{"formula": "In2GaAl3S9", "case": "2D sheet, cell parameters taken from In2GaSb3S9", "xc": "GGA-PBEsol", "mean distance to the nearest neighbour [Å]": 2.368, "height between the outermost atoms [Å]": 5.827, "mean distance from the Al site to its 6 nearest neighbours [Å]": 2.571}
{"formula": "In5Sn", "sg": "R32", "case": "on the lattice of Hg5Sn", "xc": "GGA-PBE", "mean distance to the nearest neighbour [Å]": 3.291, "mean distance from the In site to its 12 nearest neighbours [Å]": 3.359}